[DFT-PBE] Pb₂NbSnS₆ (space group P4/mmm): average volume per atom = 24.6 Å3/atom
[DFT-PBE] chalcopyrite ZnSnSb₂: average volume per atom = 32.7 Å3/atom
[DFT-r2SCAN] MoSiC₂ (space group P3m1), P = 4 GPa: average volume per atom = 11.3 Å3/atom
[DFT-PBE] Al₃PAs₂ (space group I4̄m2): average volume per atom = 22.6 Å3/atom